[RPBE] Pt₅S₄ (space group #14) (remark: +2.37 eV on another face): difference in adsorption energy (O minus CO) calculated with the RPBE functional = 2.596 eV
[RPBE] PrPt₃Cu₂ (space group #191) (remark: +1.25 eV on another face): difference in adsorption energy (O minus CO) calculated with the RPBE functional = 1.618 eV